- LaAlInN3 (P3m1), on the lattice of YAlInN3: GGA-PBEsol mean NN distance 2.211 Å, average distance from the La site to its 6 nearest neighbors 2.428 Å